According to DFT-r2SCAN, La<sub>2</sub>Ag<sub>5</sub>Zn<sub>5</sub> [Pmmm] has an interband ε2 (0.5 eV) of 88, an interband ε2 (0.75 eV) of 64, an interband ε2 (1 eV) of 41, an interband ε2 (1.25 eV) of 29, an interband ε2 (1.5 eV) of 21 and an interband ε2 (2 eV) of 13.
At the DFT-r2SCAN level, HfRuP [P-62m] shows an interband ε2 (0.5 eV) of 37, an interband ε2 (0.75 eV) of 35, an interband ε2 (1 eV) of 22, an interband ε2 (1.25 eV) of 26, an interband ε2 (1.5 eV) of 20 and an interband ε2 (2 eV) of 20.
According to DFT-r2SCAN, Mg<sub>2</sub>Zn<sub>3</sub>Al<sub>2</sub> [C2/m] has an interband ε2 (3 eV) of 6.8 and an interband ε2 (5 eV) of 1.3.
At the DFT-r2SCAN level, Sr2MgPt4Sn3 [P-4m2] shows an interband ε2 (3 eV) of 8.3 and an interband ε2 (5 eV) of 5.6.
According to DFT-r2SCAN, Pd<sub>15</sub>AuBi<sub>4</sub> [P4/mmm] has an interband ε2 (3 eV) of 12 and an interband ε2 (5 eV) of 6.8.
At the DFT-r2SCAN level, YbCu4Al8 [I4/mmm] shows an interband ε2 (3 eV) of 21 and an interband ε2 (5 eV) of 6.1.
According to DFT-r2SCAN, A15 Mo<sub>3</sub>Sn [Pm-3n] has an interband ε2 (0.5 eV) of 62, an interband ε2 (0.75 eV) of 43, an interband ε2 (1 eV) of 26, an interband ε2 (1.25 eV) of 22, an interband ε2 (1.5 eV) of 29 and an interband ε2 (2 eV) of 33.
According to DFT-r2SCAN, Ag<sub>5</sub>In<sub>3</sub> [Cmmm] has an interband ε2 (0.5 eV) of 104, an interband ε2 (0.75 eV) of 69, an interband ε2 (1 eV) of 40, an interband ε2 (1.25 eV) of 28, an interband ε2 (1.5 eV) of 19 and an interband ε2 (2 eV) of 13.
At the DFT-r2SCAN level, LaRhGa4 [Pmma] shows an interband ε2 (3 eV) of 15 and an interband ε2 (5 eV) of 9.0.
According to DFT-r2SCAN, CsGa7 [R-3m] has an interband ε2 (3 eV) of 21 and an interband ε2 (5 eV) of 4.8.
At the DFT-r2SCAN level, In<sub>8</sub>Ga<sub>2</sub>Bi [C2/m] shows an interband ε2 (3 eV) of 7.2 and an interband ε2 (5 eV) of 1.5.
At the DFT-r2SCAN level, Ca<sub>2</sub>Ag<sub>6</sub>Al<sub>3</sub> [R-3c] shows an interband ε2 (0.5 eV) of 69, an interband ε2 (0.75 eV) of 58, an interband ε2 (1 eV) of 54, an interband ε2 (1.25 eV) of 40, an interband ε2 (1.5 eV) of 27 and an interband ε2 (2 eV) of 16.
According to DFT-r2SCAN, Ba<sub>2</sub>PtIn<sub>7</sub> [P-4m2] has an interband ε2 (0.5 eV) of 71, an interband ε2 (0.75 eV) of 38, an interband ε2 (1 eV) of 22, an interband ε2 (1.25 eV) of 19, an interband ε2 (1.5 eV) of 30 and an interband ε2 (2 eV) of 20.
At the DFT-r2SCAN level, BaAu<sub>3</sub>Ga [I4mm] shows an interband ε2 (0.5 eV) of 61, an interband ε2 (0.75 eV) of 57, an interband ε2 (1 eV) of 41, an interband ε2 (1.25 eV) of 29, an interband ε2 (1.5 eV) of 14 and an interband ε2 (2 eV) of 21.
According to DFT-r2SCAN, LaAu<sub>2</sub>Al<sub>4</sub>Si [P4/nmm] has an interband ε2 (3 eV) of 20 and an interband ε2 (5 eV) of 7.5.
At the DFT-r2SCAN level, LaRhZn<sub>11</sub> [C2/m] shows an interband ε2 (3 eV) of 14 and an interband ε2 (5 eV) of 6.5.